KBiZr$_{2}$O$_{6}$ (R3) by DFT (r2SCAN) => threshold energy for strong absorption (10 per micrometer) 4.325 eV, reflectance at 589 nm 15.10 %, index of refraction at 589 nm 2.271, extinction coefficient κ (λ = 589 nm) 0.000, index of refraction at 193 nm 2.304, extinction coefficient κ (λ = 193 nm) 1.794
ordered AlP$_{0.4}$As$_{0.6}$ (I$\bar{4}$m2) by DFT (r2SCAN) => threshold energy for strong absorption (10 per micrometer) 3.565 eV, reflectance at 589 nm 26.11 %, index of refraction at 589 nm 3.090, extinction coefficient κ (λ = 589 nm) 0.001, index of refraction at 193 nm 1.444, extinction coefficient κ (λ = 193 nm) 2.944